Relaxed structures from a DFT study of HCO adsorbed on Rh(111) precovered with 1.3 acac per nm²

They can include metastable forms and reference structures, such as a clean host or a free molecule. Learned potentials proposed many of the starting structures, and made any amorphous part.

A slab (C11H15O5Rh100), relaxed in rev-vdW-DF2 with the first 50 atoms held:
131
Lattice="13.4753 0 0 -6.7377 11.67 0 0 0 25" pbc="T T F"
Rh 0 1.556 6
Rh 2.695 1.556 6
Rh 5.39 1.556 6
Rh 8.085 1.556 6
Rh 10.78 1.556 6
Rh -1.347 3.89 6
Rh 1.348 3.89 6
Rh 4.043 3.89 6
Rh 6.738 3.89 6
Rh 9.433 3.89 6
Rh -2.695 6.224 6
Rh 0 6.224 6
Rh 2.695 6.224 6
Rh 5.39 6.224 6
Rh 8.085 6.224 6
Rh -4.043 8.558 6
Rh -1.347 8.558 6
Rh 1.348 8.558 6
Rh 4.043 8.558 6
Rh 6.738 8.558 6
Rh -5.39 10.892 6
Rh -2.695 10.892 6
Rh 0 10.892 6
Rh 2.695 10.892 6
Rh 5.39 10.892 6
Rh 1.348 0.778 8.2
Rh 4.043 0.778 8.2
Rh 6.738 0.778 8.2
Rh 9.433 0.778 8.2
Rh 12.128 0.778 8.2
Rh 0 3.112 8.2
Rh 2.695 3.112 8.2
Rh 5.39 3.112 8.2
Rh 8.085 3.112 8.2
Rh 10.78 3.112 8.2
Rh -1.347 5.446 8.2
Rh 1.348 5.446 8.2
Rh 4.043 5.446 8.2
Rh 6.738 5.446 8.2
Rh 9.433 5.446 8.2
Rh -2.695 7.78 8.2
Rh 0 7.78 8.2
Rh 2.695 7.78 8.2
Rh 5.39 7.78 8.2
Rh 8.085 7.78 8.2
Rh -4.043 10.114 8.2
Rh -1.347 10.114 8.2
Rh 1.348 10.114 8.2
Rh 4.043 10.114 8.2
Rh 6.738 10.114 8.2
Rh 1.344 2.338 10.344
Rh -1.352 6.993 10.344
Rh -4.039 11.667 10.35
Rh 8.081 0.005 10.355
Rh 10.79 0.01 10.389
Rh 4.045 2.327 10.352
Rh 6.735 2.343 10.352
Rh 9.433 2.338 10.371
Rh 12.114 2.317 10.368
Rh 0.003 4.658 10.352
Rh 2.709 4.663 10.373
Rh 5.388 4.666 10.377
Rh 8.102 4.663 10.418
Rh 10.782 4.657 10.356
Rh 1.319 6.985 10.398
Rh 4.042 7.003 10.352
Rh 6.75 7 10.376
Rh 9.429 6.971 10.394
Rh -2.701 9.326 10.353
Rh -0.002 9.337 10.352
Rh 2.701 9.339 10.352
Rh 5.415 9.321 10.388
Rh 8.089 9.326 10.358
Rh -6.716 11.654 10.392
Rh -1.379 11.659 10.399
Rh 8.049 1.54 12.514
Rh 0.022 1.576 12.515
Rh -1.316 3.872 12.541
Rh 1.357 3.904 12.506
Rh 6.736 3.891 12.52
Rh 2.68 6.249 12.525
Rh 5.364 6.245 12.515
Rh -2.667 6.289 12.533
Rh -4.033 8.557 12.533
Rh -1.312 8.596 12.503
Rh 1.36 8.58 12.53
Rh 4.033 8.571 12.527
Rh 0.001 10.896 12.53
Rh 2.685 10.879 12.524
Rh 5.397 10.887 12.522
Rh 10.789 1.542 12.601
Rh 2.708 1.599 12.602
Rh 5.393 1.551 12.626
Rh 4.05 3.954 12.598
Rh -0.014 6.239 12.61
Rh 8.097 6.225 12.581
Rh -2.714 10.876 12.587
Rh -5.383 10.968 12.566
Rh 9.45 3.874 12.69
Rh 6.746 8.567 12.724
C 4.018 1.941 14.16
O -1.466 5.908 14.26
O -4.173 10.571 14.269
O 4.08 3.179 14.532
C -1.683 4.555 14.492
C -4.37 9.214 14.498
O 10.516 1.857 14.606
C 10.333 4.265 14.633
O 7.881 6.502 14.609
C 7.651 8.901 14.666
C 9.794 2.945 14.807
C 7.138 7.572 14.833
H 3.964 1.183 14.971
H 9.737 5.085 15.054
H 7.067 9.708 15.131
H 7.94 1.907 15.19
H 0.315 4.188 15.231
H 5.318 6.477 15.217
H -2.356 8.88 15.208
C -0.727 3.956 15.499
C -3.391 8.637 15.497
C 8.52 2.756 15.591
H -0.857 2.867 15.555
H 7.897 3.661 15.588
C 5.879 7.334 15.627
H -3.495 7.547 15.563
H 5.229 8.218 15.65
H -0.934 4.394 16.494
H -3.587 9.081 16.491
H 8.789 2.506 16.634
H 6.169 7.071 16.66

A slab (C11H15O5Rh100), relaxed in rev-vdW-DF2 with the first 50 atoms held:
131
Lattice="13.4753 0 0 -6.7377 11.67 0 0 0 25" pbc="T T F"
Rh 0 1.556 6
Rh 2.695 1.556 6
Rh 5.39 1.556 6
Rh 8.085 1.556 6
Rh 10.78 1.556 6
Rh -1.347 3.89 6
Rh 1.348 3.89 6
Rh 4.043 3.89 6
Rh 6.738 3.89 6
Rh 9.433 3.89 6
Rh -2.695 6.224 6
Rh 0 6.224 6
Rh 2.695 6.224 6
Rh 5.39 6.224 6
Rh 8.085 6.224 6
Rh -4.043 8.558 6
Rh -1.347 8.558 6
Rh 1.348 8.558 6
Rh 4.043 8.558 6
Rh 6.738 8.558 6
Rh -5.39 10.892 6
Rh -2.695 10.892 6
Rh 0 10.892 6
Rh 2.695 10.892 6
Rh 5.39 10.892 6
Rh 1.348 0.778 8.2
Rh 4.043 0.778 8.2
Rh 6.738 0.778 8.2
Rh 9.433 0.778 8.2
Rh 12.128 0.778 8.2
Rh 0 3.112 8.2
Rh 2.695 3.112 8.2
Rh 5.39 3.112 8.2
Rh 8.085 3.112 8.2
Rh 10.78 3.112 8.2
Rh -1.347 5.446 8.2
Rh 1.348 5.446 8.2
Rh 4.043 5.446 8.2
Rh 6.738 5.446 8.2
Rh 9.433 5.446 8.2
Rh -2.695 7.78 8.2
Rh 0 7.78 8.2
Rh 2.695 7.78 8.2
Rh 5.39 7.78 8.2
Rh 8.085 7.78 8.2
Rh -4.043 10.114 8.2
Rh -1.347 10.114 8.2
Rh 1.348 10.114 8.2
Rh 4.043 10.114 8.2
Rh 6.738 10.114 8.2
Rh 1.347 2.331 10.348
Rh -1.347 6.998 10.348
Rh -2.702 9.338 10.349
Rh 0.001 9.341 10.348
Rh 2.693 0 10.355
Rh 5.386 0.012 10.354
Rh 8.096 0.007 10.354
Rh 10.804 0 10.421
Rh 4.016 2.33 10.406
Rh 6.734 2.338 10.352
Rh 9.446 2.336 10.376
Rh 12.126 2.307 10.397
Rh 0.001 4.661 10.357
Rh 2.706 4.663 10.36
Rh 5.391 4.665 10.361
Rh 8.105 4.654 10.388
Rh 10.783 4.658 10.355
Rh -4.032 6.985 10.385
Rh 1.325 6.985 10.397
Rh 4.051 6.995 10.369
Rh 6.73 6.999 10.422
Rh 2.702 9.337 10.352
Rh 5.394 9.338 10.37
Rh 8.064 9.319 10.369
Rh -6.734 11.663 10.358
Rh 8.056 1.544 12.515
Rh 0.026 1.628 12.536
Rh 5.384 1.556 12.527
Rh -1.335 3.903 12.532
Rh 1.369 3.933 12.512
Rh 6.757 3.873 12.512
Rh 8.106 6.224 12.52
Rh 2.662 6.25 12.515
Rh -4.028 8.585 12.513
Rh -1.338 8.618 12.511
Rh 1.341 8.585 12.522
Rh 4.008 8.563 12.512
Rh -5.357 10.886 12.546
Rh -2.671 10.9 12.514
Rh 0.006 10.907 12.527
Rh 2.673 10.884 12.524
Rh 2.682 1.576 12.604
Rh 10.787 1.56 12.583
Rh 5.393 6.231 12.604
Rh -2.692 6.308 12.557
Rh -0.022 6.253 12.608
Rh 6.753 8.559 12.599
Rh 4.059 3.926 12.704
Rh 9.444 3.9 12.724
Rh 5.406 10.884 12.691
O 1.216 1.255 14.271
O -1.474 5.93 14.256
C -1.667 4.571 14.49
C 4.43 4.583 14.47
C -5.732 11.571 14.496
O 10.58 1.858 14.609
O 6.497 8.866 14.6
C 6.285 11.27 14.635
C 10.354 4.26 14.661
O 5.059 5.651 14.662
C 9.837 2.932 14.824
C 5.762 9.944 14.808
H 12.421 0.414 15.062
H 9.769 5.068 15.121
H 8.006 1.854 15.199
H 0.347 4.235 15.196
H 3.928 8.877 15.197
H -3.736 11.218 15.243
H 4.098 4.015 15.369
C -0.688 3.999 15.491
C -4.777 10.974 15.506
C 8.575 2.701 15.618
H -0.797 2.91 15.565
H 7.934 3.592 15.644
C 4.496 9.733 15.598
H -4.894 9.883 15.555
H 3.861 10.63 15.602
H -0.877 4.453 16.481
H -4.994 11.403 16.502
H 4.775 9.482 16.637
H 8.861 2.43 16.65

A slab (C11H15O5Rh100), relaxed in rev-vdW-DF2 with the first 50 atoms held:
131
Lattice="13.4753 0 0 -6.7377 11.67 0 0 0 25" pbc="T T F"
Rh 0 1.556 6
Rh 2.695 1.556 6
Rh 5.39 1.556 6
Rh 8.085 1.556 6
Rh 10.78 1.556 6
Rh -1.347 3.89 6
Rh 1.348 3.89 6
Rh 4.043 3.89 6
Rh 6.738 3.89 6
Rh 9.433 3.89 6
Rh -2.695 6.224 6
Rh 0 6.224 6
Rh 2.695 6.224 6
Rh 5.39 6.224 6
Rh 8.085 6.224 6
Rh -4.043 8.558 6
Rh -1.347 8.558 6
Rh 1.348 8.558 6
Rh 4.043 8.558 6
Rh 6.738 8.558 6
Rh -5.39 10.892 6
Rh -2.695 10.892 6
Rh 0 10.892 6
Rh 2.695 10.892 6
Rh 5.39 10.892 6
Rh 1.348 0.778 8.2
Rh 4.043 0.778 8.2
Rh 6.738 0.778 8.2
Rh 9.433 0.778 8.2
Rh 12.128 0.778 8.2
Rh 0 3.112 8.2
Rh 2.695 3.112 8.2
Rh 5.39 3.112 8.2
Rh 8.085 3.112 8.2
Rh 10.78 3.112 8.2
Rh -1.347 5.446 8.2
Rh 1.348 5.446 8.2
Rh 4.043 5.446 8.2
Rh 6.738 5.446 8.2
Rh 9.433 5.446 8.2
Rh -2.695 7.78 8.2
Rh 0 7.78 8.2
Rh 2.695 7.78 8.2
Rh 5.39 7.78 8.2
Rh 8.085 7.78 8.2
Rh -4.043 10.114 8.2
Rh -1.347 10.114 8.2
Rh 1.348 10.114 8.2
Rh 4.043 10.114 8.2
Rh 6.738 10.114 8.2
Rh 6.738 2.326 10.347
Rh 4.043 6.999 10.345
Rh 5.388 9.34 10.349
Rh 0.005 0.011 10.352
Rh 2.714 -0.001 10.42
Rh 1.354 2.332 10.372
Rh 4.038 2.305 10.394
Rh 9.417 2.308 10.42
Rh 12.113 2.326 10.375
Rh -2.688 4.668 10.352
Rh 0.021 4.651 10.388
Rh 2.696 4.657 10.355
Rh 5.385 4.66 10.352
Rh 8.086 4.667 10.352
Rh -4.044 7.006 10.353
Rh -1.338 7.014 10.388
Rh 1.365 6.987 10.39
Rh 6.709 6.988 10.397
Rh -5.389 9.342 10.35
Rh -2.69 9.343 10.37
Rh -0.013 9.326 10.368
Rh 2.695 9.336 10.35
Rh -1.342 11.662 10.36
Rh 1.348 11.667 10.357
Rh 4.042 11.663 10.358
Rh -0.014 1.564 12.507
Rh 5.412 1.626 12.53
Rh -1.349 3.917 12.527
Rh 4.055 3.898 12.532
Rh 6.766 3.94 12.504
Rh 9.438 3.93 12.528
Rh -2.707 6.22 12.524
Rh 0.008 6.223 12.523
Rh 8.081 6.235 12.531
Rh -4.07 8.546 12.511
Rh 1.358 8.577 12.52
Rh 4.053 8.578 12.496
Rh 6.742 8.576 12.526
Rh -5.42 10.88 12.524
Rh 2.702 1.556 12.582
Rh 8.056 1.578 12.6
Rh 10.774 1.614 12.595
Rh 5.374 6.242 12.605
Rh 2.698 6.296 12.554
Rh -1.34 8.548 12.603
Rh 0.042 10.872 12.552
Rh 2.724 10.879 12.625
Rh 5.405 10.885 12.621
Rh 1.357 3.901 12.719
Rh -2.681 10.879 12.683
C 4.083 11.264 14.162
O 6.596 1.254 14.258
O 3.909 5.916 14.26
O 10.805 0.838 14.53
C 3.714 4.559 14.495
C -0.356 11.573 14.499
O 2.483 1.849 14.605
O -1.61 8.869 14.607
C -1.816 11.275 14.623
C 2.259 4.25 14.66
C 1.74 2.922 14.824
C -2.341 9.951 14.806
H 4.321 0.422 15.047
H 4.088 10.518 14.986
H 1.675 5.058 15.12
H -0.099 1.847 15.196
H 5.727 4.223 15.208
H -4.184 8.896 15.201
H 1.603 11.309 15.36
C 4.691 3.983 15.495
C 0.476 2.691 15.612
H 4.583 2.894 15.565
H -0.164 3.582 15.641
C -3.611 9.752 15.595
H 0.502 9.904 15.572
H -4.24 10.653 15.59
C 0.567 10.999 15.552
H 4.495 4.43 16.488
H 0.265 11.392 16.541
H 0.76 2.418 16.645
H -3.335 9.511 16.637

A slab (C11H15O5Rh100), relaxed in rev-vdW-DF2 with the first 50 atoms held:
131
Lattice="13.4753 0 0 -6.7377 11.67 0 0 0 25" pbc="T T F"
Rh 0 1.556 6
Rh 2.695 1.556 6
Rh 5.39 1.556 6
Rh 8.085 1.556 6
Rh 10.78 1.556 6
Rh -1.347 3.89 6
Rh 1.348 3.89 6
Rh 4.043 3.89 6
Rh 6.738 3.89 6
Rh 9.433 3.89 6
Rh -2.695 6.224 6
Rh 0 6.224 6
Rh 2.695 6.224 6
Rh 5.39 6.224 6
Rh 8.085 6.224 6
Rh -4.043 8.558 6
Rh -1.347 8.558 6
Rh 1.348 8.558 6
Rh 4.043 8.558 6
Rh 6.738 8.558 6
Rh -5.39 10.892 6
Rh -2.695 10.892 6
Rh 0 10.892 6
Rh 2.695 10.892 6
Rh 5.39 10.892 6
Rh 1.348 0.778 8.2
Rh 4.043 0.778 8.2
Rh 6.738 0.778 8.2
Rh 9.433 0.778 8.2
Rh 12.128 0.778 8.2
Rh 0 3.112 8.2
Rh 2.695 3.112 8.2
Rh 5.39 3.112 8.2
Rh 8.085 3.112 8.2
Rh 10.78 3.112 8.2
Rh -1.347 5.446 8.2
Rh 1.348 5.446 8.2
Rh 4.043 5.446 8.2
Rh 6.738 5.446 8.2
Rh 9.433 5.446 8.2
Rh -2.695 7.78 8.2
Rh 0 7.78 8.2
Rh 2.695 7.78 8.2
Rh 5.39 7.78 8.2
Rh 8.085 7.78 8.2
Rh -4.043 10.114 8.2
Rh -1.347 10.114 8.2
Rh 1.348 10.114 8.2
Rh 4.043 10.114 8.2
Rh 6.738 10.114 8.2
Rh 8.089 0.004 10.35
Rh 4.044 2.327 10.347
Rh 2.69 4.665 10.348
Rh 5.393 4.67 10.347
Rh -0.001 9.331 10.346
Rh 1.356 2.312 10.387
Rh 6.716 2.318 10.396
Rh 9.448 2.325 10.377
Rh 12.126 2.332 10.409
Rh -2.69 4.671 10.369
Rh -0.018 4.652 10.368
Rh 8.092 4.669 10.351
Rh -4.019 7.002 10.42
Rh -1.345 6.995 10.356
Rh 1.344 6.996 10.354
Rh 4.041 7.009 10.352
Rh 6.749 7.01 10.356
Rh -5.382 9.339 10.379
Rh -2.698 9.309 10.396
Rh 2.672 9.324 10.399
Rh 5.386 9.339 10.354
Rh -6.722 11.661 10.39
Rh -4.042 11.658 10.358
Rh -1.348 11.662 10.356
Rh 4.047 11.658 10.358
Rh 0.025 1.562 12.517
Rh 8.065 1.572 12.522
Rh 1.365 3.915 12.512
Rh 4.056 3.943 12.511
Rh 6.733 3.913 12.524
Rh 9.397 3.895 12.511
Rh 0.032 6.215 12.544
Rh 2.716 6.22 12.511
Rh 5.4 6.229 12.526
Rh 8.064 6.215 12.527
Rh 4.033 8.526 12.519
Rh 6.706 8.549 12.519
Rh -1.321 8.628 12.533
Rh -2.68 10.902 12.531
Rh 0.041 10.933 12.507
Rh 2.7 1.637 12.556
Rh 5.375 1.579 12.607
Rh 10.771 1.592 12.588
Rh -1.33 3.896 12.597
Rh -4.035 8.56 12.583
Rh 1.336 8.566 12.607
Rh 2.7 10.896 12.632
Rh 5.376 10.866 12.621
Rh -2.679 6.218 12.69
Rh -5.388 10.895 12.717
C 4.046 11.264 14.17
O 3.912 1.257 14.253
O -0.13 8.255 14.266
O 10.818 0.839 14.524
C -0.34 6.902 14.495
C -3.017 11.569 14.489
O -1.578 4.197 14.602
C -1.798 6.599 14.635
O -4.237 8.852 14.611
C -4.471 11.252 14.658
C -2.315 5.272 14.813
C -4.977 9.923 14.839
H 4.023 10.523 14.998
H 1.68 0.389 15.118
H -2.4 7.412 15.063
H 9.335 4.192 15.214
H 1.656 6.553 15.241
H 6.671 8.849 15.245
H -1.003 11.244 15.202
C 0.616 6.307 15.505
C -2.037 10.999 15.491
C 9.896 5.058 15.606
H 0.5 5.217 15.555
H 9.254 5.949 15.6
H -2.138 9.909 15.559
C 7.254 9.69 15.658
H 6.621 10.585 15.708
H 0.4 6.737 16.501
H -2.234 11.446 16.483
H 10.179 4.82 16.647
H 7.566 9.408 16.68
